First-principles data

Within PBEsol on HSE06 bands with spin–orbit coupling, SnSi7 (Cmm2) is found to have a μ_p at 300 K (isotropic average) of 1073 cm2/V·s.